We ran PET-MAD-S 1.6 (machine-learned potential) on Al5V [R-3c] and found that its arithmetic mean of the Voigt and Reuss shear moduli is 70.76 GPa, its Young's modulus (Voigt–Reuss–Hill average) is 173.5 GPa, its C11 is 173.1 GPa, its C12 is 62.12 GPa, its C13 is 60.98 GPa and its C33 is 247.1 GPa.
We ran PET-OMat-S (machine-learned potential) on GaN3ScY [P3m1] and found that its arithmetic mean of the Voigt and Reuss shear moduli is 53.72 GPa, its Young's modulus (Voigt–Reuss–Hill average) is 146.2 GPa, its C11 is 311.3 GPa, its C12 is 133.8 GPa, its C13 is 83.64 GPa and its C33 is 343.7 GPa.
When SnSi7 [P-43m] (on the lattice of Si7Ge) is calculated with GFN1-xTB (tight binding), the arithmetic mean of the Voigt and Reuss shear moduli is 38.24 GPa, the Young's modulus (Voigt–Reuss–Hill average) is 101.8 GPa, the C11 is 138.5 GPa, the C12 is 80.75 GPa, the C44 is 46.14 GPa and the Hill-averaged Poisson ratio is 0.330.
When NbP [P-6m2] (fixed MoP cell) is calculated with PET-OMat-S (machine-learned potential), the arithmetic mean of the Voigt and Reuss shear moduli is 134.7 GPa, the Young's modulus (Voigt–Reuss–Hill average) is 347.9 GPa, the C11 is 340.6 GPa, the C12 is 190.3 GPa, the C13 is 242.7 GPa and the C33 is 598.1 GPa.
When Ag3NbS4 [P-43m] is calculated with r²SCAN, the arithmetic mean of the Voigt and Reuss shear moduli is 11.60 GPa, the Young's modulus (Voigt–Reuss–Hill average) is 30.21 GPa, the C11 is 55.76 GPa, the C12 is 10.25 GPa and the C44 is 7.13 GPa.
When C40 Si2W is calculated with SevenNet-0 (machine-learned potential), the arithmetic mean of the Voigt and Reuss shear moduli is 41.21 GPa, the Young's modulus (Voigt–Reuss–Hill average) is 116.3 GPa, the C11 is 279.4 GPa, the C12 is 160.8 GPa, the C13 is 207.6 GPa and the C33 is 247.7 GPa. In the lab, Si2W (I4/mmm) shows a shear modulus of 204 GPa and a Young's modulus of 468 GPa.
We ran SevenNet-l3i5 (machine-learned potential) on N4NbTi3 [P4/mmm] and found that its arithmetic mean of the Voigt and Reuss shear moduli is 117.9 GPa, its Young's modulus (Voigt–Reuss–Hill average) is 312.2 GPa, its C11 is 430.8 GPa, its C12 is 257.9 GPa, its C13 is 184.6 GPa and its C33 is 551.1 GPa.
We ran SevenNet-0 (machine-learned potential) on EuNb2O6 [P4/mmm] and found that its arithmetic mean of the Voigt and Reuss shear moduli is 50.25 GPa, its Young's modulus (Voigt–Reuss–Hill average) is 137.4 GPa, its C11 is 346.9 GPa, its C12 is 50.76 GPa, its C13 is 108.0 GPa and its C33 is 335.5 GPa.
When wurtzite SiGe [P63mc] is calculated with r²SCAN, the arithmetic mean of the Voigt and Reuss shear moduli is 63.92 GPa, the Young's modulus (Voigt–Reuss–Hill average) is 152.9 GPa, the C11 is 179.0 GPa, the C12 is 42.64 GPa and the C13 is 25.95 GPa.
We ran PBEsol on InO3Sc [R3c] and found that its arithmetic mean of the Voigt and Reuss shear moduli is 70.41 GPa, its Young's modulus (Voigt–Reuss–Hill average) is 186.3 GPa, its C11 is 293.9 GPa, its C12 is 153.8 GPa and its C13 is 119.0 GPa.
We ran MACE-MPA-0 (machine-learned potential) on Hf2NbO8Zr [C222] and found that its arithmetic mean of the Voigt and Reuss shear moduli is 43.10 GPa, its Young's modulus (Voigt–Reuss–Hill average) is 117.8 GPa, its Hill-averaged Poisson ratio is 0.367, its longitudinal acoustic velocity (polycrystalline average) is 5.610 km/s, its transverse wave speed c_T in a polycrystalline solid is 2.571 km/s and its Debye temperature from elastic wave velocities is 356.2 K.
When AuMgSnY [F-43m] is calculated with PET-OMat-S (machine-learned potential), the arithmetic mean of the Voigt and Reuss shear moduli is 14.58 GPa, the Young's modulus (Voigt–Reuss–Hill average) is 40.75 GPa, the C11 is 81.91 GPa, the C12 is 58.45 GPa, the C44 is 16.86 GPa and the Hill-averaged Poisson ratio is 0.398.
We ran SevenNet-l3i5 (machine-learned potential) on AgNiPdZn [Cm] and found that its arithmetic mean of the Voigt and Reuss shear moduli is 36.98 GPa, its Young's modulus (Voigt–Reuss–Hill average) is 101.2 GPa, its Hill-averaged Poisson ratio is 0.369, its longitudinal acoustic velocity (polycrystalline average) is 4.309 km/s, its transverse wave speed c_T in a polycrystalline solid is 1.965 km/s and its Debye temperature from elastic wave velocities is 269.4 K.
We ran EAM (force field) on hcp Au [P63/mmc] and found that its arithmetic mean of the Voigt and Reuss shear moduli is 24.67 GPa, its Young's modulus (Voigt–Reuss–Hill average) is 70.52 GPa and its E − E_fcc is 1.05 meV atom⁻¹. In the lab, Au (fcc, Fm-3m) shows a shear modulus of 28 GPa (293 K) and a Young's modulus of 80 GPa (293 K).
When AsEuPZn2 [P3m1] is calculated with SevenNet-0 (machine-learned potential), the arithmetic mean of the Voigt and Reuss shear moduli is 21.76 GPa, the Young's modulus (Voigt–Reuss–Hill average) is 58.22 GPa, the C11 is 95.41 GPa, the C12 is 41.52 GPa, the C13 is 44.29 GPa and the C33 is 87.75 GPa.
We ran AM05 on Pb3S2Se [P-3m1] and found that its arithmetic mean of the Voigt and Reuss shear moduli is 31.53 GPa, its Young's modulus (Voigt–Reuss–Hill average) is 79.28 GPa, its C11 is 94.51 GPa, its C12 is 27.30 GPa and its C13 is 41.54 GPa.